Formula; Space group; Case; experiment; Method; Remark; Result
aniline adsorbed on bare tetragonal SrTiO3(001), TiO2-ended; -; 0.83 intact molecules per nm²; -; HSE06-D3//r2SCAN+rVV10; the real surface's reconstruction is left out; binding energy to the surface (negative if bound) -1.71 eV
bare Co(0001); -; ordered monolayer of the thiol C12H10S (R-SH → RS* + ½ H2, R = biphenyl-4-yl), 3.81 molecules per nm², 2 per cell; -; r2SCAN+rVV10 on rev-vdW-DF2 geometries; not checked against measurements; "energy change per molecule on reaction of the gas with the uncoated surface (negative if energy is released) -2.38 eV; work function of the bare surface 5.12 eV"
platinum (Pt); #225; (1 1 2) face, miscut from (111), without reconstruction; Pt (Fm-3m): mean surface energy 2.28 J/m² (solid at melting point); r2SCAN+rVV10 on rescaled PBEsol geometries; not checked against measurements; E_surf 2.23 J m-2
monoclinic ZrO2; P21/c; Ga on Zr's site next to N on O's site, charge +1, spin 1/2, on the O site with 3 Zr at a mean 2.09 Å, about C1 symmetry, nucleus: O with 3 Zr at 2.11 to 2.22 Å, 2.73 Å from the atom with the most spin; -; DFT-HSE06; this charge is never the stable one; "isotropic hyperfine parameter a for ¹⁷O -5.49 MHz; ¹⁷O dipolar hyperfine coupling T (A∥ = a_iso + 2T) -3.73 MHz; ¹⁷O quadrupole coupling constant -0.47 MHz; EFG asymmetry parameter η 0.71; Voronoi spin population of the atom 0.020 electrons; local s-channel spin population (PAW-sphere projection) 0.001 electrons"
amorphous Ga-Zn-O with Ga:Zn = 1:5; -; "O atom (bonded to 4 Zn; 3.45 Å from the defect) at an O vacancy (charge +2; the missing O was bonded to 1 Ga and 2 Zn; nearest metals Zn at 2.0 Å, Zn at 2.7 Å, Ga at 2.7 Å, Zn at 2.8 Å and Zn at 3.0 Å)"; -; HSE06 on r2SCAN geometries; "such values missed their lab check; a learned potential made the glass; includes a lasting rearrangement of the glass"; ¹⁷O quadrupolar coupling constant C_Q 2.12 MHz
HfSiO₄ glass; -; reaction Si-O + CH3OH → Si-OCH3 + H-O of one molecule with one Si-O bond, reaction at the bond whose TS lies lowest of those examined; -; r2SCAN on r2SCAN+rVV10 geometries; "barely checked against measurements; a learned potential made the glass; probably about 0.2 eV too low, to judge by coupled cluster on molecules; the search is unsure in glasses with a metal; the molecule may have easier ways to react; the attacked bond doesn't fully break; includes the molecule's move from another atom, where it may react more easily"; E_act with respect to the molecule's most favorable state next to the bond 1.42 eV
near-interface Ga_Hf in an a-HfO₂/a-InGaZnO₄ stack; -; layer: amorphous HfO₂, distance from interface 2: 2.0 Å, bonded atoms: 6 O; -; DFT-HSE06; one site in one model; "total spin moment in charge state +1 0.00 μ_B; shortest bond length of the Ga atom, to O, charge state +1 1.795 angstrom; IAO charge on the gallium atom (q = +1) 1.04 e"
bare InP(110) surface; -; "band of the In-N stretch of N bonded to two C and In (mixed with the skeletal bend at N bonded to two C and In; one mode per cell) at the reacting site after the step SiMe3(NMe2) → SiMe3* + NMe2*, supercell cross-section 1.5 nm²"; -; DFT-PBEsol; the product may have lower forms; mean bond length ⟨r⟩ of the stretching bonds 2.084 angstrom
(101)-oriented α-cristobalite SiO₂ with surface concentrations of 2.4 × 10¹⁴ OSi(CH3)3/cm² and 2.4 × 10¹⁴ OH/cm²; -; "C atom (in a molecule with no bond to the surface; bonded to 2 H, N and C) of intact adsorbed BuNH2, adsorbed at a surface density of 0.61 × 10¹⁴ per cm²"; -; r2SCAN ΔSCF on r2SCAN+rVV10 geometries; "its lab check passed, but had no case like this; one of several forms of this termination"; C 1s binding energy (referenced to the vacuum level of the adsorbate-free surface, calibrated to one measured line) 290.52 eV
AlCu; #12; F at a vacancy of Cu near Cu on Al's site, replacing one 4i Al atom whose nearest neighbor is Cu at 2.43 Å, cell with β = 125°; -; DFT-r2SCAN; not checked against measurements; formation energy relative to that of off-center F on Al's site, at the 4i Al site whose nearest neighbor is Cu at 2.43 Å -0.33 eV
breaking of the Si-O bond in a cluster model of SiO₂, SiF₃-OSi(OH)₃, on reaction with HF₂⁻ in the aqueous phase; -; 1 M etchant, no further explicit water, associative path; -; ωB97M-V/C-PCM//B3LYP-D4; "this method missed its lab check; with so few waters the separated reactants lie too high, so the etchant seems too reactive"; G(product complex) − G(separated reactants) at 25 °C -45.8 kJ/mol
α-gallium mononitride; -; nearest-neighbor Mn_{Ga}–Si_{Ga} pair, charge 0, spin 5/2, about Cs symmetry, nucleus: Ga with 4 N at 1.91 to 1.96 Å, 3.2 Å from the atom with the most spin, mean of 2 alike; -; r2SCAN on HSE06 geometries; "the isotropic part lacks core polarization; in a test radical the isotropic part was over 25% off the all-electron value"; "⁶⁹Ga isotropic hyperfine coupling 9.70 MHz; Ga-69 dipolar hyperfine constant A_dip (A∥ = A_iso + 2A_dip) 0.57 MHz"
breaking of the Al-N bond in a cluster model of AlN, AlCl₂(H₂O)-NH₂, on reaction with HBr in the aqueous phase; -; microsolvated by 3 additional H2O, c(preassociated etchant) = 1 mol/L, entering ligand first adds to the metal center; -; r2SCAN-D4/SMD//B3LYP-D4; "this method missed its lab check; the metal has fewer neighbors than in many solids, so may react far more easily than its film; the metal may hold too few waters; ωB97M-V's barriers on metals are below measured ones"; "free energy of activation ΔG_act (25 °C, max. rise from reactants or any prior minimum) 97.5 kJ/mol; decadic logarithm of the Eyring–Polanyi rate per bond in s⁻¹ at 25 °C with the pre-formed etchant complex at 1 mol dm⁻³ -4.3"
the reaction NH3* → NH2* + H* on Ru/Si-terminated CsCl-type RuSi(110) precovered with 10.3 Si per nm²; -; 0.97 nm² cell; -; r2SCAN+rVV10//rev-vdW-DF2; the same calculation in rev-vdW-DF2 missed its lab check on clean surfaces' barriers; "energy barrier for the surface reaction from the adsorbed initial state 0.30 eV; reverse Ea relative to isolated adsorbed products 0.74 eV; apparent activation barrier, referenced to the gas-phase reactant -0.51 eV; ΔEa,app (covered − clean), with gas-phase reference states -1.03 eV"
the reaction Zr(N(CH3)2)(Cp)* → Zr(N(CH3)2)* + (Cp)* on Al-terminated D023-ZrAl3(110); -; -; -; optB88-vdW//rev-vdW-DF2; this method puts whole depositions too far uphill; reaction energy with each species adsorbed separately 1.64 eV
interstitial oxygen near the interface between amorphous Al₂O₃ and the underlying amorphous InGaZn₄O₇; -; 0.1 Å deep in the amorphous Al₂O₃ measured from interface #1, number of bonds: 2 to O for charge +2 e, 2 to Al and 3 to Zn for charge -2 e; -; DFT-HSE06; "one site in one model; not converged with the cell's size; its depth differs with its charge; this method missed its lab check"; effective correlation energy U_eff at charge state +1 -0.09 eV